DFT results

Sr₂Zr₂N₅ (space group P4/mmm, No. 123)
functional: r2SCAN+rVV10
mean density of states in a window of roughly ±0.2 eV centred on EF: 0.512 states/eV per atom

Ni3Pt4Cu (space group P4/mmm), at 5 GPa
functional: HSE06
mean density of states in a window of roughly ±0.2 eV centred on EF: 0.337 states/eV per atom
spin polarisation in the vicinity of the Fermi level: -30.61 %
maximum local spin moment: 1.311 μB